Computed values

When Si on Al's site next to Zr on Al's site in α-Al2O3 [R-3c] (charge -1, spin 1/2, about C1 symmetry, nucleus: Al with 6 O at 1.73 to 2.03 Å, 2.89 Å from the atom with the most spin) is calculated with r2SCAN on HSE06 geometries (remark: this charge is never the stable one; the isotropic part lacks core polarization), the isotropic ²⁷Al hyperfine coupling a is 31.7 MHz and the axial ²⁷Al hyperfine coupling b (A∥ = a + 2b) is 0.83 MHz.

When substitutional sodium on the aluminum site in aluminum nitride (AlN) (charge -1, spin 1/2, about Cs symmetry, nucleus: Al with 4 N at 1.87 to 1.88 Å, 1.88 Å from the atom with the most spin, mean of 2 alike) is calculated with HSE (remark: the isotropic part lacks core polarization), the isotropic ²⁷Al hyperfine coupling a is -28.7 MHz and the axial ²⁷Al hyperfine coupling b (A∥ = a + 2b) is 1.00 MHz.

We ran HSE on Al on Hf's site next to Lu on Hf's site in monoclinic HfO2 [P21/c] (charge -1, spin 1/2, about C1 symmetry, nucleus: Al with 6 O at 1.85 to 2.16 Å, part of the defect, 1.89 Å from the atom with the most spin) (remark: this charge is never the stable one; the isotropic part lacks core polarization) and found that its isotropic ²⁷Al hyperfine coupling a is -13.7 MHz and its axial ²⁷Al hyperfine coupling b (A∥ = a + 2b) is 0.83 MHz.